C in an interstitial site at the NiAl(110)–Ru(0001) coincidence boundary, most stable site, solute coverage 1 per 0.93 nm², surface-cell ratio 8:15, rotation angle 30°, Ru strain -0.2% and -2.2% by r2SCAN (remark: an idealized interface, with no sites tried inside the Ru) -> nearest Ni neighbour distance from the C solute 1.89 angstrom, nearest Ru neighbour distance from the C solute 1.93 angstrom, nearest Al neighbour distance from the C solute 2.34 angstrom, Bader charge of the C solute -1.14 e, Voronoi atomic volume of segregated C 8.0 Å3
C substituting for Si at the (110) twin boundary in MnP-type NiSi, most stable site, one solute atom per 0.68 nm² by r2SCAN -> nearest Ni neighbour distance from the C solute 1.87 angstrom, nearest Si neighbour distance from the C solute 1.91 angstrom, Bader charge of the C solute -1.61 e, Voronoi atomic volume of segregated C 9.7 Å3
interstitial C at the Σ3 (111)[1-10] symmetric tilt grain boundary in CsCl-type NiAl, most stable site, one solute atom per 0.57 nm² by r2SCAN -> nearest Ni neighbour distance from the C solute 1.84 angstrom, nearest Al neighbour distance from the C solute 2.05 angstrom, Bader charge of the C solute -2.29 e, Voronoi atomic volume of segregated C 8.4 Å3